{"formula": "Ag4CdSi2S7", "sg": "Cc", "xc": "r2SCAN", "effective electron mass at 9° to the [101] direction [m_0]": 0.20, "effective electron mass at 18° to the [10−1] direction [m_0]": 0.27, "electron m* (∥ b) [m_0]": 0.28}